Computed values

Compound  Symmetry  Case  Functional  Remark  Result
BaCo2Ge2  I4/mmm  -  r²SCAN  without LO-TO splitting  highest zone-center phonon frequency 302 cm-1
AgRbTe  P6_3/mmc  -  HSE06  -  theoretical band gap 1.28 eV
BaMoBiO6  P312  on the lattice of BaMoSbO6  r²SCAN  -  lowest optical phonon at the zone centre (negative if imaginary) 18.09 cm⁻¹
FeMn2Nb3Ru6  Immm  -  r²SCAN  -  volume 14.7 Å³/atom